compound, symmetry, case, theory, remark, "effective activation energy at 300 °C of diffusion by the Re antisite-vacancy pair, formation plus migration (along c) [eV]"
Re₂Al, #139, 0.2 at% Al above stoichiometry, PBEsol + dilute-defect thermodynamics, the same calculation in r2SCAN missed its lab check on diffusion in compounds, 11.12